First-principles data

Formula & Case & Functional & Remark & ¹¹⁵In NMR quadrupolar coupling parameter C_Q [MHz] \\
\hline
amorphous InGaZnO4 of low density (5.53 g/cm³) & In atom (bonded to 5 O at 2.07 to 2.28 Å), defect-free, quenched sample 2 & r2SCAN with semicore states & such values missed their lab check, which had only other elements; a learned potential made the glass; the sign means little, as η is near 1 & -108 \\